Simulation summary

| formula | space group | system | method | E_f [eV] |
|---|---|---|---|---|
| Ga2Al2BAs5 | #8 | neutral Al vacancy (site 1 of 2), 30-atom supercell, elemental reference states | PET-OMat-S (machine-learned potential) | 3.23 |